Computed values

With HISS, we obtain for Fe₇Rh₃PdNi₃ [No. 99] a computed bandgap of 0.00 eV.

Calculations on ZrPtSi [No. 62] (+2% uniaxial strain along [001]) with AM05 yield a computed bandgap of 0.00 eV.